Calculated properties

HSE run on NbCoGe (Pnma), (001) surface, 14.2 Å film finished: workfunction = 3.91 eV
HISS run on CuLi2Sn2, (001)-oriented film, about 10 Å thick, with Zn for the outermost Li finished: workfunction = 4.48 eV
HSE run on (110) Fe4Rh5Zn surface (P4/mmm, #123), 6.3 Å film finished: workfunction = 4.55 eV
GGA-PBEsol run on Fe5Ni (C2/m), (010) surface, 10.9 Å film (remark: not the ground state) finished: workfunction = 4.03 eV
vdW-DF3-opt2 run on Ba3SnN (P63/mmc), (11-20) surface, 15.1 Å film finished: workfunction = 2.60 eV
r²SCAN run on La2Sc, (110) film, about 10 Å thick finished: workfunction = 2.88 eV
HSE03 run on (11-20) Al6CuPt3 surface (P3m1, #156), 8.4 Å film finished: workfunction = 4.74 eV
GGA-PBEsol run on WMn2Al (Fm-3m), (110) surface, 6.2 Å film finished: workfunction = 4.89 eV
HISS run on (10-11) Al7In6 surface (R-3m, #166), 4.8 Å film finished: workfunction = 4.33 eV
optB88-vdW run on HfTiCu (P4/nmm), (100) surface, 7.6 Å film finished: workfunction = 3.74 eV
DFT-LDA run on (100) GeIr surface (Pnma, #62), 11.1 Å film finished: workfunction = 5.04 eV
v2-sregTM run on In2S4Zn (R3m, #160), 2D sheet, 2 layers (remark: doubtful) finished: workfunction = 3.58 eV